Q: What does PBEsol on HSE06 geometries give for F on O's site next to Zn on Sn's site in rutile SnO2 [P42/mnm] (charge 0, spin 1/2, about Cs symmetry)?
A: The net spin magnetization summed over all F sites is 0.00 electrons, the net spin magnetization summed over all O sites is 1.03 electrons, the net spin magnetization summed over all Sn sites is -0.03 electrons and the net spin magnetization summed over all Zn sites is 0.00 electrons.